Computed values

SrRuO3 (I4/mcm) by r²SCAN => density of states within about 0.4 eV of the Fermi level 0.290 states/eV per atom, spin polarisation near the Fermi level -77.09 %, largest spin moment on one atom 1.247 μB [observed: SrRuO3 (perovskite, Pnma): ordered moment 1.4 μB (for Ru, neutron diffraction)]
trigonal RhCo2Ag (P3m1) by r²SCAN => lattice constant a 2.669 Å, lattice constant c 8.630 Å
rhombohedral SrZnO2 (strontium zinc oxide) (R-3m), (11-20) face, 3.8 Å thick by PBEsol => electron affinity 2.31 eV
CaLa2RhS2O4 (P-1) by PBEsol => energy of formation -2.24 eV per atom